Simulation summary

Within DFT (r2SCAN), a Ga atom (bonded to 4 O; 2.64 Å from the defect) at an O vacancy (charge +2; the missing O was bonded to 1 In, 1 Ga and 2 Zn; nearest metals Zn at 2.1 Å, In at 2.2 Å, Zn at 2.3 Å, Ga at 2.6 Å and Ga at 3.6 Å) in amorphous InGaZnO4 (cooled at 3 K/ps) (remark: such values missed their lab check; a learned potential made the glass; includes a lasting rearrangement of the glass; the sign means little, as η is near 1) is found to have a ⁷¹Ga NMR quadrupolar coupling parameter C_Q of 20.4 MHz and an electric field gradient asymmetry parameter of 0.97.